Compound & Space group & Case & Theory & Remark & Result \\
\hline
GaAl$_{5}$P$_{2}$As$_{4}$ & No. 156 & neutral Al monovacancy (VAl) (site 2 of 5), 48-atom cell & r2SCAN+D3(BJ)-ATM & doubtful: the moment doesn't fit the electron count, so bands are partly filled on this k-mesh & M$_{tot}$ per cell 1.222 μB; largest atomic spin magnetic moment 0.307 μB \\
Cr$_{5}$B$_{2}$Ge & No. 140 & neutral interstitial C (C$_\text{i}$), 32-atom cell, from the pure elements & SCAN & doubtful: it includes the strain energy of another functional's geometry & formation enthalpy 1.82 eV \\